DFT results

compound  space group  method  result
GaAlNP  #156  DFT-r2SCAN  lowest zone-center optical phonon frequency (negative if imaginary) 117.4 cm⁻¹
Cu5Al  #65  EAM (force field)  bulk modulus B 82 GPa